Computed values

## antiparallel bilayer of CdI2-type ZnCl2 on GaS with its upper layer shifted 5/12 of the cell's long diagonal from AbbA AcB stacking, labels start at the bottom plane, anions in upper case, common lattice imposed by strain, AbbA BaC falls at 1/3
r2SCAN+rVV10 results
remark: not checked against measurements
relative stacking energy (AbbA BaC set to zero): 6.51 meV per unit cell
vdW gap d_vdW (atomic plane to atomic plane): 3.211 angstrom
electrostatic potential jump from the vacuum below to the vacuum above: 67.8 mV

## vertically stacked bilayer of SnSSe over GaSe (SnSSe ordered S-Sn-Se from below) in AbbA AcB stacking, stacking sequence read from the bottom up, capital letters denote anions, lattice-matched by strain
LDA results
remark: not checked against measurements
relative stacking energy (AbbA BaC set to zero): 69.78 meV per unit cell
vdW gap d_vdW (atomic plane to atomic plane): 3.727 angstrom
electrostatic potential jump from the vacuum below to the vacuum above: 259.6 mV